First-principles data

| crystal | space group | system | theory | remark | result |
|---|---|---|---|---|---|
| clean InAs(110) | - | neutral Sn atom on In's site, 1.57 nm² cell | rev-vdW-DF2//r2SCAN+rVV10 | r2SCAN+rVV10 missed its lab check; may include the trapping of the dopant's carrier | segregation energy, 6th atomic layer → first (top) atomic layer (negative = favourable) -0.37 eV; total-energy difference E_2nd layer − E_6th layer 0.01 eV; E_seg (layer 6 → layer 3), negative if favorable -0.03 eV; layer-6-to-layer-4 segregation energy, negative values favour segregation -0.01 eV |
| 2H-aluminum nitride | - | Re atom occupying an Al lattice site (Re(Al)), charge -1, spin 5/2, about C3v symmetry, nucleus: N with 3 Al at 1.84 to 1.85 Å and 1 Re at 2.15 Å, 2.15 Å from the atom with the most spin, mean of 3 alike | r2SCAN on HSE06 geometries | in a test radical the isotropic part was over 25% off the all-electron value | isotropic ¹⁴N hfcc 4.38 MHz; ¹⁴N dipolar HFCC A_dip (A∥ = A_iso + 2A_dip) -0.19 MHz |
| niobium(IV) carbide | Fm3̄m | vacancy-mediated In diffusion, substitutional on the C site, paired with V_C | PBEsol on r2SCAN geometries | not checked against measurements; the ideal crystal is unstable in this method; activation energies built on it missed their lab check | activation energy for migration in three dimensions 2.75 eV; E_saddle,max (solute hops) − E_min (solute–vacancy pair) 2.53 eV |
| reaction HCOOH* → HCO* + OH* on Ru(10-15) precovered with 2.4 Me-amd per nm² | - | 1.69 nm² cell, Me-amd: N,N'-dimethylacetamidinate | RPBE//rev-vdW-DF2 | an adsorbed state may be short-lived | reverse barrier referenced to the products adsorbed separately 0.66 eV |
| H-decorated regular Ge-Ge bond near the GeO₂/Ge(001) interface | - | distance from interface 1 into the Ge: 1.1 Å | HSE06 | one site in one model; the passivant doesn't stay bonded at the defect; the defect moves or rebonds away from this site | total spin moment in charge state -1 0.00 Bohr magnetons; nearest-neighbor distance of the H atom, to O, charge state -1 0.970 Å; IAO atomic charge of H for the defect in charge state -1 0.37 e |
| amorphous HfOF2 | - | reaction Hf* + pyridine(g) → Hf(py)* (py = pyridine) at a top Hf atom (originally bonded to 6 F), 1.39 nm² cell | RPBE//r2SCAN+rVV10 | not checked against measurements; a state may be metastable; one site of one small amorphous model | energy of reaction for ligand uptake -0.41 eV |
| a-Al₂O₃ on a-In₃GaZn₂O₈ | - | Zn atom (bonded to 4 O at 1.92 to 2.26 Å; 2.6 Å from the defect's centre; 0.9 Å into the amorphous In3GaZn2O8 from the interface) at an O vacancy (charge +2; 0.4 Å into the amorphous Al2O3 from the interface) in a stack | PBEsol ΔSCF on HSE06 geometries | atoms' shifts narrowly missed their lab check; one small model of the interface; includes a wider rearrangement of the stack | Zn 2p XPS peak shift toward higher binding energy from the average position inside the amorphous In₃GaZn₂O₈ before the defect is introduced 0.87 eV; ΔE_init(Zn 2p) relative to the mean binding energy inside defect-free a-In₃GaZn₂O₈ 0.55 eV; Zn 2p final-state shift, referenced to the mean peak position in the interior of the pristine amorphous In₃GaZn₂O₈ 0.32 eV |
| HBr/Si(100) at a coverage of 3.4 HBr per nm² (starting from the clean p(2×2) buckled-dimer surface) | - | recoil ejection of H from the surface, H atom 0.62 Å below the topmost atom, with 1 H-Si bond to the surface, recoil along the outward surface normal, 1.18 nm² cell, 0 K | RPBE on r2SCAN geometries | the same calculation in r2SCAN missed its lab check on differences between elements' cohesive energies | unrelaxed removal energy of neutral H (all atoms fixed) 3.35 eV |